DFT (PBEsol) predicts that LiAgGe [P63/mmc] has an atomic volume of 16.4 Å^3/atom.